{"formula": "Zr4Pt4SnGeSi2", "sg": "Pm", "case": "-1.2% uniaxial strain along [001]", "xc": "evGW@r²SCAN", "calculated smallest direct gap [eV]": 1.537}